At the r2SCAN level, an O atom (bonded to 2 Ga and 1 Zn at 1.82 to 2.00 Å) in a-InGaZnO₄ (cooling rate 3 K/ps) (defect-free, quenched sample 7) (remark: such values missed their lab check; a learned potential made the glass) shows an electric quadrupole coupling constant C_Q of the O-17 nucleus of 4.59 MHz and an EFG tensor asymmetry of 0.44.